r2SCAN, quasi-harmonic to first order gives CuSn2As3 (Cc) an α_V/3 at 300 K (r2SCAN) of 7.2 ppm/K, a r2SCAN average linear TEC in the range 300–1000 K of 7.7 ppm/K, a r2SCAN Grüneisen parameter γ at 300 K of 0.87 and an α_V B_T (300 K, r²SCAN) of 1.34 MPa/K. r2SCAN, quasi-harmonic to first order predicts that Ca2Zr3O8 (C2/m) has an α_V/3 at 300 K (r2SCAN) of 7.6 ppm/K, a r2SCAN average linear TEC in the range 300–1000 K of 8.9 ppm/K, a r2SCAN Grüneisen parameter γ at 300 K of 1.16 and an α_V B_T (300 K, r²SCAN) of 2.61 MPa/K. r2SCAN, quasi-harmonic to first order gives Ca3TeO6 (P21/c) an α_V/3 at 300 K (r2SCAN) of 9.4 ppm/K, a r2SCAN average linear TEC in the range 300–1000 K of 10.8 ppm/K, a r2SCAN Grüneisen parameter γ at 300 K of 1.39 and an α_V B_T (300 K, r²SCAN) of 3.42 MPa/K. r2SCAN, quasi-harmonic to first order predicts that titanium tin carbide MAX phase (P63/mmc) has an α_V/3 at 300 K (r2SCAN) of 8.2 ppm/K, a r2SCAN average linear TEC in the range 300–1000 K of 9.29 ppm/K, a r2SCAN Grüneisen parameter γ at 300 K of 1.51 and an α_V B_T (300 K, r²SCAN) of 3.46 MPa/K. Experiment gives Ti2SnC (P63/mmc) a linear thermal expansion coefficient of 10 10⁻⁶/K (211 MAX phase, polycrystal, dilatometry). r2SCAN, quasi-harmonic to first order predicts that Sc2Hf2N3 (C2/m) has an α_V/3 at 300 K (r2SCAN) of 6.3 ppm/K, a r2SCAN average linear TEC in the range 300–1000 K of 7.52 ppm/K, a r2SCAN Grüneisen parameter γ at 300 K of 1.40 and an α_V B_T (300 K, r²SCAN) of 3.52 MPa/K. r2SCAN+rVV10, quasi-harmonic to first order gives pyrochlore La2Hf2O7 (Fd-3m) an α_V/3 at 300 K (r2SCAN) of 8.2 ppm/K, a r2SCAN average linear TEC in the range 300–1000 K of 9.2 ppm/K, a r2SCAN Grüneisen parameter γ at 300 K of 1.83 and an α_V B_T (300 K, r²SCAN) of 4.33 MPa/K. In the lab, it shows a linear thermal expansion coefficient of 8.76 10⁻⁶/K. r2SCAN, quasi-harmonic to first order predicts that Li4TiO4 (Cmcm) has an α_V/3 at 300 K (r2SCAN) of 15.1 ppm/K, a r2SCAN average linear TEC in the range 300–1000 K of 18.9 ppm/K, a r2SCAN Grüneisen parameter γ at 300 K of 1.23 and an α_V B_T (300 K, r²SCAN) of 3.66 MPa/K. r2SCAN, quasi-harmonic to first order gives GdRhTe (F-43m) an α_V/3 at 300 K (r2SCAN) of 11.6 ppm/K, a r2SCAN average linear TEC in the range 300–1000 K of 11.9 ppm/K, a r2SCAN Grüneisen parameter γ at 300 K of 2.07 and an α_V B_T (300 K, r²SCAN) of 3.56 MPa/K. r2SCAN, quasi-harmonic to first order gives Ca3MoO6 (R-3) an α_V/3 at 300 K (r2SCAN) of 8.35 ppm/K, a r2SCAN average linear TEC in the range 300–1000 K of 9.8 ppm/K, a r2SCAN Grüneisen parameter γ at 300 K of 1.22 and an α_V B_T (300 K, r²SCAN) of 2.85 MPa/K. r2SCAN, quasi-harmonic to first order predicts that Zr6Co16Ge7 (Fm-3m) has an α_V/3 at 300 K (r2SCAN) of 10.27 ppm/K, a r2SCAN average linear TEC in the range 300–1000 K of 11.1 ppm/K, a r2SCAN Grüneisen parameter γ at 300 K of 1.80 and an α_V B_T (300 K, r²SCAN) of 5.20 MPa/K. r2SCAN, quasi-harmonic to first order predicts that Mg2ZnSeS2 (Cmc21) has an α_V/3 at 300 K (r2SCAN) of 6.1 ppm/K, a r2SCAN average linear TEC in the range 300–1000 K of 7.0 ppm/K, a r2SCAN Grüneisen parameter γ at 300 K of 0.68 and an α_V B_T (300 K, r²SCAN) of 1.11 MPa/K. r2SCAN, quasi-harmonic to first order gives manganese distannide (MnSn2) (I4/mcm) an α_V/3 at 300 K (r2SCAN) of 24.4 ppm/K, a r2SCAN Grüneisen parameter γ at 300 K of 2.06 and an α_V B_T (300 K, r²SCAN) of 3.94 MPa/K. r2SCAN, quasi-harmonic to first order gives half-Heusler LiAlSi an α_V/3 at 300 K (r2SCAN) of 11.76 ppm/K, a r2SCAN average linear TEC in the range 300–1000 K of 13.5 ppm/K, a r2SCAN Grüneisen parameter γ at 300 K of 1.15 and an α_V B_T (300 K, r²SCAN) of 2.29 MPa/K. r2SCAN, quasi-harmonic to first order predicts that Zn3Cr3O8 (R-3m) has an α_V/3 at 300 K (r2SCAN) of 6.7 ppm/K, a r2SCAN average linear TEC in the range 300–1000 K of 8.3 ppm/K, a r2SCAN Grüneisen parameter γ at 300 K of 1.23 and an α_V B_T (300 K, r²SCAN) of 3.77 MPa/K. r2SCAN, quasi-harmonic to first order predicts that ErNi5B2 (Immm) has an α_V/3 at 300 K (r2SCAN) of 10.11 ppm/K, a r2SCAN average linear TEC in the range 300–1000 K of 11.2 ppm/K, a r2SCAN Grüneisen parameter γ at 300 K of 1.79 and an α_V B_T (300 K, r²SCAN) of 5.94 MPa/K. r2SCAN, quasi-harmonic to first order gives Ni19Ge12 (C2) an α_V/3 at 300 K (r2SCAN) of 12.4 ppm/K, a r2SCAN average linear TEC in the range 300–1000 K of 13.1 ppm/K, a r2SCAN Grüneisen parameter γ at 300 K of 1.98 and an α_V B_T (300 K, r²SCAN) of 6.28 MPa/K. r2SCAN, quasi-harmonic to first order gives ZrPd2 (I4/mmm) an α_V/3 at 300 K (r2SCAN) of 10.74 ppm/K, a r2SCAN average linear TEC in the range 300–1000 K of 11.0 ppm/K, a r2SCAN Grüneisen parameter γ at 300 K of 2.17 and an α_V B_T (300 K, r²SCAN) of 5.12 MPa/K. r2SCAN, quasi-harmonic to first order predicts that Ba2NiReO6 (Fm-3m) has an α_V/3 at 300 K (r2SCAN) of 11.3 ppm/K, a r2SCAN average linear TEC in the range 300–1000 K of 12.3 ppm/K, a r2SCAN Grüneisen parameter γ at 300 K of 1.79 and an α_V B_T (300 K, r²SCAN) of 4.82 MPa/K. r2SCAN, quasi-harmonic to first order gives L12 Ni3Ge an α_V/3 at 300 K (r2SCAN) of 12.25 ppm/K, a r2SCAN average linear TEC in the range 300–1000 K of 13.0 ppm/K, a r2SCAN Grüneisen parameter γ at 300 K of 2.19 and an α_V B_T (300 K, r²SCAN) of 7.71 MPa/K. r2SCAN, quasi-harmonic to first order predicts that EuGaSn (P63/mmc) has an α_V/3 at 300 K (r2SCAN) of 14.4 ppm/K, a r2SCAN average linear TEC in the range 300–1000 K of 14.7 ppm/K, a r2SCAN Grüneisen parameter γ at 300 K of 1.25 and an α_V B_T (300 K, r²SCAN) of 1.89 MPa/K. r2SCAN, quasi-harmonic to first order gives monoclinic HfO2 (P21/c) an α_V/3 at 300 K (r2SCAN) of 5.9 ppm/K, a r2SCAN average linear TEC in the range 300–1000 K of 7.1 ppm/K, a r2SCAN Grüneisen parameter γ at 300 K of 1.33 and an α_V B_T (300 K, r²SCAN) of 3.60 MPa/K. When HfO2 (P21/c) is measured, the linear thermal expansion coefficient is 6.3 10⁻⁶/K (monoclinic, 298 to 1773 K). r2SCAN, quasi-harmonic to first order predicts that HfZr7 (Immm) has an α_V/3 at 300 K (r2SCAN) of 6.7 ppm/K, a r2SCAN average linear TEC in the range 300–1000 K of 6.9 ppm/K, a r2SCAN Grüneisen parameter γ at 300 K of 1.07 and an α_V B_T (300 K, r²SCAN) of 1.90 MPa/K. r2SCAN, quasi-harmonic to first order predicts that La2Ga2Pb3 (C2/m) has an α_V/3 at 300 K (r2SCAN) of 16.05 ppm/K, a r2SCAN average linear TEC in the range 300–1000 K of 16.4 ppm/K, a r2SCAN Grüneisen parameter γ at 300 K of 1.65 and an α_V B_T (300 K, r²SCAN) of 2.34 MPa/K. r2SCAN, quasi-harmonic to first order predicts that LaTi4Se8 (R-3m) has an α_V/3 at 300 K (r2SCAN) of 15.9 ppm/K, a r2SCAN average linear TEC in the range 300–1000 K of 16.3 ppm/K, a r2SCAN Grüneisen parameter γ at 300 K of 1.295 and an α_V B_T (300 K, r²SCAN) of 2.06 MPa/K.